crystal	symmetry	method	shear modulus (Hill average) [GPa]	Young's modulus (Hill average) [GPa]	highest zone-centre vibration of the computed cell [cm⁻¹]	Poisson's ratio (Hill average)	longitudinal speed of sound in a polycrystal [km/s]	transverse speed of sound in a polycrystal [km/s]
TaVB4	Immm, No. 71	PET-OMAD-S (machine-learned potential)	215.7	506.6	874.6	0.174	7.777	4.884